| Crystal | Space group | System | Method | Remark | Result |
|---|---|---|---|---|---|
| β-ZrF4(100) + 1 ZrF4 unit | - | reaction Zr* + 4 F* + 3 Hacnac(g) → ZrF(acnac)3(g) + 3 HF(g) (acnac = 4-iminopent-2-en-2-olate) at the added Zr atom (originally bonded to 6 F), periodic surface cell, 1.54 nm² in area | rev-vdW-DF2//r2SCAN+rVV10 | r2SCAN+rVV10 missed its lab check on which materials etch | overall reaction energy per removed atom 2.00 eV |
| zirconium nitride ZrN | Fm-3m, cubic | gallium diffusing by the vacancy mechanism, substitutional on the N site, paired with V_N | optB86b-vdW on r2SCAN geometries | not checked against measurements | solute–vacancy binding enthalpy at 0 K (positive when the pair is bound) 0.19 eV |
| interstitial H in amorphous In-Sn-Zn oxide (In:Sn:Zn = 3:1:2) | - | mean over samples | r2SCAN + transition-state theory | a learned potential made the glass; the activation energy is too high, to judge by measurements on In-Ga-Zn oxides | log10 of the defect diffusivity in cm²/s, charge +1, 100 °C -16.7; log10 of the defect diffusivity in cm²/s, charge +1, 200 °C -13.6; log10 of the defect diffusivity in cm²/s, charge +1, 300 °C -11.6; log10 of the defect diffusivity in cm²/s, charge +1, 400 °C -10.2 |
| oxygen interstitial close to the amorphous Al2O3/amorphous InGaZnO4 interface | - | 1.5 Å into the amorphous InGaZnO4 from interface 2, bonded to 1 In + 2 O at charge +2, bonded to 1 Al + 1 Ga + 1 In + 1 Zn at charge -2 | r2SCAN | one site in one model; a metastable level in HSE06; the glass itself may hold the carrier; the same calculation in HSE06 missed its lab check | E(+1/0) − E_V, with E_V of amorphous InGaZnO4 0.71 eV |